InGaZnO4 (amorphous, low density, 5.53 g/cm³), O atom (bonded to 3 In and 1 Ga; 2.75 Å from the defect) at an O vacancy holding one H (charge +1; as H on metal; the missing O was bonded to 2 In, 1 Ga and 1 Zn; nearest metals Ga at 1.8 Å, In at 2.2 Å, In at 2.6 Å, Zn at 3.6 Å and Zn at 3.7 Å) by r2SCAN meta-GGA (remark: not checked against measurements; a learned potential made the glass; includes a lasting rearrangement of the glass; without the cell's charged background, about 0.2 eV higher per unit of positive charge; with the core hole its sign may differ) -> initial-state O 1s core-level binding energy shift relative to the O average in the defect-free film 0.15 eV, change in the atom's initial-state O 1s binding energy on introducing the defect 0.22 eV